We ran r2SCAN+rVV10 on the reaction O-H* + MoO2Br2 → O-MoO2Br* + HBr at a full inhibitor layer of acetic acid (bound by AcOH + OH* → C2H3O2* + H2O; 3.4 per nm²), less one molecule per cell, on a-SiO2 slab with 4.1 surface OH per nm² (simulation cell cross-section 1.45 nm²) (remark: one patch of a glass that a learned potential made; the slab has a lower form) and found that its H–Br distance between the reacting atoms in the transition state is 1.57 Å, its Mo–O distance between the reacting atoms in the transition state is 2.03 Å, its O–H distance between the reacting atoms in the transition state is 1.37 Å and its Mo–Br distance between the reacting atoms in the transition state is 2.96 Å.
When an In atom (bonded to 4 O; 3.69 Å from the defect) at an O vacancy holding one H (charge +1; as H on metal; the missing O was bonded to 1 In and 2 Zn; nearest metals Zn at 1.5 Å, Zn at 1.6 Å, In at 2.5 Å, Ga at 2.9 Å and Zn at 3.4 Å) in amorphous InGaZnO4 of low density (5.53 g/cm³) is calculated with HSE06 on r2SCAN geometries (remark: such values missed their lab check, which had only other elements; a learned potential made the glass), the C_Q(¹¹⁵In) is -221 MHz.